DFT results

formula	symmetry	system	functional	remark	result
cubic carbon	#227	substitutional silver dopant (Ag_C), charge 0, spin 3/2, about Td symmetry, nucleus: C with 4 C at 1.52 to 1.54 Å, 5.06 Å from the atom with the most spin, mean of 12 alike	r²SCAN on HSE06 geometries	in a test radical the isotropic part was over 25% off the all-electron value	isotropic ¹³C hyperfine coupling constant 2.48 MHz; ¹³C anisotropic hyperfine parameter b (A∥ = a + 2b) 0.50 MHz
wurtzite aluminum nitride	#186	oxygen–carbon defect pair (O_N–C_N), charge -1, spin 1/2, about Cs symmetry, nucleus: C with 4 Al at 1.89 to 1.90 Å, part of the defect, 3.57 Å from the atom with the most spin	HSE06	this charge is never the stable one; rough, as it's sensitive to the k-mesh	isotropic ¹³C hyperfine coupling constant 5.61 MHz; ¹³C anisotropic hyperfine parameter b (A∥ = a + 2b) 0.55 MHz
4H-silicon carbide	#186	substitutional beryllium impurity at the silicon site (Be_Si), 4H polytype, charge 0, spin 1, on the hexagonal site of Si, about Cs symmetry, nucleus: C with 3 Si at 1.87 Å and 1 Be at 2.07 Å, with the most spin, mean of 2 alike	DD-PBE0 on HSE06 geometries	-	isotropic ¹³C hyperfine coupling constant 22.8 MHz; ¹³C anisotropic hyperfine parameter b (A∥ = a + 2b) 17.7 MHz; ∫(ρ↑ − ρ↓) dV over the atom's Voronoi cell 0.392 electrons
β-Ga2O3	C2/m	C on O's site next to Si on Ga's site, charge 0, spin 1/2, on the Ga site with 4 O at a mean 1.84 Å and the O site with 3 Ga at a mean 1.87 Å, about C1 symmetry, nucleus: C with 1 Si at 1.77 Å and 2 Ga at 1.89 to 1.94 Å, part of the defect and with the most spin	r²SCAN on HSE06 geometries	in a test radical the isotropic part was over 25% off the all-electron value	isotropic ¹³C hyperfine coupling constant 142 MHz; ¹³C anisotropic hyperfine parameter b (A∥ = a + 2b) 70.9 MHz
ordered Hf0.5Zr0.5O2	#7	strontium–carbon defect pair (Sr_Hf–C_O), polar orthorhombic phase, Hf and Zr in alternate (001) planes, charge -1, spin 1/2, on the O site with 2 Hf and 1 Zr at a mean 2.11 Å, about C1 symmetry, nucleus: C with 1 O at 1.45 Å, 1 Zr at 2.17 Å, 2 Hf at 2.17 to 2.86 Å and 1 Sr at 2.61 Å, part of the defect and with the most spin	r²SCAN on HSE06 geometries	in a test radical the isotropic part was over 25% off the all-electron value	isotropic ¹³C hyperfine coupling constant 130 MHz; ¹³C anisotropic hyperfine parameter b (A∥ = a + 2b) 66.3 MHz
monoclinic hafnia	#14	tin–carbon defect pair (Sn_Hf–C_O), charge +1, spin 1/2, on the O site with 3 Hf at a mean 2.08 Å, about C1 symmetry, nucleus: C with 1 O at 1.41 Å, 1 Sn at 2.14 Å and 2 Hf at 2.31 to 2.33 Å, part of the defect and with the most spin	PBEsol on HSE06 geometries	this charge is never the stable one	isotropic ¹³C hyperfine coupling constant 77.8 MHz; ¹³C anisotropic hyperfine parameter b (A∥ = a + 2b) 57.8 MHz; ∫(ρ↑ − ρ↓) dV over the atom's Voronoi cell 0.631 electrons
α-quartz silica	#154	zirconium–carbon defect pair (Zr_Si–C_Si), charge -1, spin 1/2, about C1 symmetry, nucleus: C with 3 O at 1.31 to 1.38 Å, part of the defect and with the most spin	DD-PBE0 on HSE06 geometries	a lower, rearranged state exists	isotropic ¹³C hyperfine coupling constant 451 MHz; ¹³C anisotropic hyperfine parameter b (A∥ = a + 2b) 71.7 MHz; ∫(ρ↑ − ρ↓) dV over the atom's Voronoi cell 0.669 electrons